compound	symmetry	case	method	remark	result	expt.
Sr₃Pb₃N₂Bi₂	P-6m2	1/1 superlattice	r²SCAN	-	density 7.910 g/cm³; mean distance to the nearest neighbour 2.711 Å; lattice constant a 7.201 Å; lattice constant c 6.220 Å; mean distance from Sr to its 2 nearest neighbours 2.528 Å; mean distance from Pb to its 2 nearest neighbours 2.464 Å	-
burnt lime (CaO)	-	-	HSE06	-	energy of formation -3.03 eV per atom	formation enthalpy -635.1 kJ/mol (cubic, 298 K)
Nb₂Al₃Pt₃	Pmmm	1/1 superlattice	r²SCAN	-	density 11.33 g/cm³; mean distance to the nearest neighbour 2.708 Å; lattice constant a 3.802 Å; lattice constant b 4.200 Å; lattice constant c 7.818 Å; mean distance from Al to its 12 nearest neighbours 2.813 Å	-
Li₂Lu₂Pd₂SiGe	R3m	1/1 superlattice	PBEsol	doubtful	mean electronic relative permittivity 20.87; long-wavelength refractive index (mean over directions) 4.569	-